Computed values

Calculations on the initial uptake of tricarbonyl(trimethylenemethane)ruthenium after the inhibitor butylphosphonic acid (100 Pa; a full layer wherever it stays) on bare TiN(100) vs. amorphous SiO₂ (4.1 OH nm⁻²) (precursor gas at 10 Pa) with transition-state theory on optB88-vdW//r2SCAN+rVV10 (no better than guessing on published processes) (remark: r2SCAN+rVV10 missed its lab check on sticking probabilities; first steps on ideal surfaces, not a film's selectivity; one patch of a glass that a learned potential made; the reference surface relaxed to a lower form; the slab has a lower form; this approach missed its lab check on selectivity; uptake on SiO2 may be too high; uptake on TiN(100) may be too low) yield a log10 of the uptake rate on TiN(100) over that on SiO2 (150 °C) of -95.4, a log10 of the uptake rate on TiN(100) over that on SiO2 (250 °C) of -77.3 and a log10 of the uptake rate on TiN(100) over that on SiO2 (350 °C) of -65.0.